Calculated properties

We ran DFT-PBEsol on NbSiC2 [P3m1, #156] (-0.75% [1-100] uniaxial strain) and found that its average volume per atom is 12.0 Å^3/atom.
When CdFeO2 [P4/mmm, #123] is calculated with LAK, the density of states within about 0.2 eV of the Fermi energy is 0.833 states/eV per atom, the mean carrier speed at the Fermi energy is 1.463 10⁵ m/s, the spin polarisation in the vicinity of the Fermi level is -98.23 % and the largest local spin magnetic moment μ_spin is 3.717 μ_B.
We ran DFT-PBEsol on L12 PdAu3 (+3% [001] uniaxial strain) and found that its average volume per atom is 16.4 Å^3/atom.
When Na2MgFeF7 weberite is calculated with PBE+U, the formation energy is -3.15 eV/atom.
We ran DFT (LDA) on CoNiSi2 [P4/mmm, #123] and found that its density of states within about 0.2 eV of the Fermi energy is 0.567 states/eV per atom and its mean carrier speed at the Fermi energy is 4.027 10⁵ m/s.
When ScAlSi2O7 [C2, #5] is calculated with GLLB-SC, the m_e* is 0.74 mₑ.
We ran GLLB-SC on BaAl2ZrO6 [R32, #155] (pressurized to 6 GPa) and found that its calculated band gap E_g is 5.60 eV.
When CdMg3S3Te [P3m1, #156] (+2% (0001) biaxial strain, out-of-plane dimension fixed) is calculated with HSE06@PBE, the calculated band gap E_g is 1.75 eV.
We ran optB88-vdW on AgInAsCl [I2_12_12_1, #24] (biaxial ε_∥ = -2%, (001) plane) and found that its E_strain is 2.172 meV per atom and its avg. in-plane stress (+ = tension) is -0.630 GPa.
We ran PET-OMat-S (machine-learned potential) on NaDyS2 [R-3m, #166] and found that its formation energy is -1.86 eV/atom.
When Sr2Pb2O3S [Fmm2, #42] (biaxial ε_∥ = +0.8%, (001) plane) is calculated with HSE06@PBE, the calculated smallest direct gap is 1.174 eV.
We ran SevenNet-0 (machine-learned potential) on YSiGeTaO8 [I-4m2, #119] and found that its Hill-averaged shear modulus G_H is 68.12 GPa, its Hill-averaged Young's modulus is 181.7 GPa, its C11 is 320.3 GPa, its C12 is 63.96 GPa, its C13 is 120.2 GPa and its C33 is 420.1 GPa.